Crystal & Symmetry & System & Method & Computed bandgap energy [eV] \\
\hline
Sr2Sb2O4BrCl & Pm & periodic 1/1 multilayer & DD-RSH-CAM & 5.54 \\
strontium peroxide & C2/c & - & RS-DDH & 6.42 \\